At the r²SCAN level, a Ga atom (bonded to 5 O; 3.61 Å from the defect) at an O vacancy holding one H (charge -1; as H on metal; the missing O was bonded to 3 Ga; nearest metals Ga at 1.7 Å, Ga at 1.9 Å, Ga at 2.1 Å, Ga at 3.1 Å and Ga at 3.3 Å) in amorphous form of Ga₂O₃ (remark: such values missed their lab check; a learned potential made the glass; metals trap two of the electrons; includes a lasting rearrangement of the glass) shows a quadrupole coupling C_Q of ⁷¹Ga of -14.3 MHz and a field-gradient asymmetry η of 0.10.
According to LAK on r2SCAN geometries, a Ga atom (bonded to 4 O; 2.98 Å from the defect) at an O vacancy holding two H (charge +2; as one H on metal and a hydroxyl; the missing O was bonded to 2 Ga and 1 Zn; nearest metals Ga at 1.9 Å, Ga at 1.9 Å, Ga at 3.5 Å, Zn at 3.8 Å and Ga at 3.8 Å) in amorphous Ga-Zn oxide (Ga:Zn = 1:1) (remark: such values missed their lab check; a learned potential made the glass; includes a lasting rearrangement of the glass) has a quadrupole coupling C_Q of ⁷¹Ga of 13.2 MHz.
At the LAK on r2SCAN geometries level, a Ga atom (bonded to 5 O at 1.83 to 2.28 Å) in a-InGaO (In:Ga = 1:2) (undefected host, quenched structure no. 6) (remark: such values missed their lab check; a learned potential made the glass) shows a quadrupole coupling C_Q of ⁷¹Ga of 16.4 MHz.
According to LAK on r2SCAN geometries, a Ga atom (bonded to 5 O; 3.44 Å from the defect) at an O vacancy (charge 0; the missing O was bonded to 2 Ga and 1 Zn; nearest metals Ga at 1.4 Å, Ga at 1.5 Å, Zn at 2.1 Å, Zn at 3.1 Å and Ga at 3.1 Å) in a-GaZnO (Ga:Zn = 2:1) (remark: such values missed their lab check; a learned potential made the glass) has a quadrupole coupling C_Q of ⁷¹Ga of 19.6 MHz.
According to r²SCAN, a Ga atom (neighbours O at 1.88, 1.96, 1.97 and 1.98 Å; H at 1.66 Å; nearest metal Zn at 2.91 Å; 1.66 Å from the defect) at an O vacancy holding one H (charge +1; as H on metal; the missing O was bonded to 1 In, 2 Ga and 1 Zn; nearest metals Ga at 2.0 Å, Zn at 2.1 Å, In at 2.3 Å, Ga at 2.4 Å and Ga at 3.4 Å) in amorphous In-Ga-Zn-O (In:Ga:Zn = 2:3:1) (remark: such values missed their lab check; a learned potential made the glass; includes a lasting rearrangement of the glass) has a quadrupole coupling C_Q of ⁷¹Ga of 20.1 MHz and a field-gradient asymmetry η of 0.77.
At the LAK on r2SCAN geometries level, a Ga atom (bonded to 5 O at 1.88 to 1.98 Å) (the lower in coupling of 2 such) in a-InGaO (In:Ga = 1:5) (undefected host, quenched structure no. 7) (remark: such values missed their lab check; a learned potential made the glass) shows a quadrupole coupling C_Q of ⁷¹Ga of 15.3 MHz.
At the LAK on r2SCAN geometries level, a Ga atom (bonded to 4 O at 1.82 to 1.91 Å) in amorphous In-Ga-Zn-O (In:Ga:Zn = 3:2:1) (undefected host, quenched structure no. 5) (remark: such values missed their lab check; a learned potential made the glass) shows a quadrupole coupling C_Q of ⁷¹Ga of -17.4 MHz.
According to LAK on r2SCAN geometries, a Ga atom (bonded to 4 O; 3.95 Å from the defect) at an O vacancy holding one H (charge -1; as H on metal; the missing O was bonded to 3 In and 1 Ga; nearest metals In at 1.6 Å, Ga at 1.7 Å, In at 2.4 Å, In at 2.4 Å and Ga at 3.6 Å) in a-InGaO (In:Ga = 1:1) (remark: such values missed their lab check; a learned potential made the glass; metals trap two of the electrons, and in HSE06 such forms are almost never as stable as charge +1) has a quadrupole coupling C_Q of ⁷¹Ga of 16.3 MHz.
According to HSE06 on r2SCAN geometries, a Ga atom (bonded to 4 O; 3.26 Å from the defect) at interstitial H (charge +1; as a hydroxyl; nearest metals Zn at 2.4 Å, Ga at 2.6 Å, In at 2.7 Å, Ga at 2.9 Å and Ga at 3.3 Å) in amorphous In-Ga-Zn-O (In:Ga:Zn = 1:4:1) (remark: such values missed their lab check; a learned potential made the glass) has a quadrupole coupling C_Q of ⁷¹Ga of -13.2 MHz.
According to r²SCAN, a Ga atom (bonded to 4 O; 2.98 Å from the defect) (the lower in coupling of 2 such) at interstitial H (charge -1; as H on metal; nearest metals Zn at 1.6 Å, Zn at 1.7 Å, Zn at 2.7 Å, Zn at 2.9 Å and Zn at 3.0 Å) in a-GaZnO (Ga:Zn = 1:5) (remark: such values missed their lab check; a learned potential made the glass; usually not the lowest form at this charge; includes a lasting rearrangement of the glass) has a quadrupole coupling C_Q of ⁷¹Ga of 6.6 MHz and a field-gradient asymmetry η of 0.54.
According to LAK on r2SCAN geometries, a Ga atom (bonded to 5 O; 3.35 Å from the defect) at an O vacancy (charge +2; the missing O was bonded to 3 In; nearest metals In at 2.3 Å, In at 2.6 Å, Ga at 2.9 Å, In at 3.3 Å and Ga at 3.4 Å) in amorphous In-Ga oxide (In:Ga = 2:1) (remark: such values missed their lab check; a learned potential made the glass; the sign means little, as η is near 1) has a quadrupole coupling C_Q of ⁷¹Ga of -12.2 MHz.
At the HSE06 on r2SCAN geometries level, a Ga atom (bonded to 5 O; 3.73 Å from the defect) at an O vacancy holding two H (charge 0; as two H on metals; the missing O was bonded to 3 In and 1 Ga; nearest metals Ga at 2.1 Å, In at 2.2 Å, In at 2.2 Å, In at 2.3 Å and In at 3.6 Å) in a-InGaO (In:Ga = 3:1) (remark: such values missed their lab check; a learned potential made the glass) shows a quadrupole coupling C_Q of ⁷¹Ga of -13.8 MHz.